Q: What does r²SCAN with HSE06 band edges give for Se on Zn's site in Zn5TeSe4 (I-4m2) (site 4e at 0 0 0.19)?
A: The transition level above valence band (+2/+1) is 0.06 eV, the transition level below conduction band (+2/+1) is 2.01 eV, the transition level above valence band (+1/0) is 0.36 eV, the transition level below conduction band (+1/0) is 1.71 eV, the transition level above valence band (0/-2) is 1.60 eV and the transition level below conduction band (0/-2) is 0.46 eV.

Q: What does HSE give for interstitial Ga in InGa7O12 (P-1)?
A: The transition level above valence band (+3/+1) is 3.69 eV and the transition level below conduction band (+3/+1) is 0.24 eV.

Task: estimate the HSE result for interstitial Li in Au(SeO3)Cl (P-1) (remark: further charges may be stable).
Answer: transition level above valence band (+1/0) 2.18 eV and transition level below conduction band (+1/0) 0.57 eV

Q: What does r²SCAN with HSE06 band edges give for a magnesium dopant on a lanthanum site (MgLa) in monoclinic La2Ti2SiO9 (C2/m, No. 12) (site multiplicity 4, Wyckoff letter i, coordinates 0.11, 0, 0.69) (remark: further charges may be stable)?
A: The transition level above valence band (0/-1) is 1.18 eV and the transition level below conduction band (0/-1) is 3.08 eV.